Calculations on TaCrScO7 [P1, no. 1] with r2SCAN+rVV10 yield a ΔHf of -2.78 eV per atom.
Calculations on TmWO7P [R-3m, no. 166] with r2SCAN+rVV10 yield a ΔHf of -2.78 eV per atom.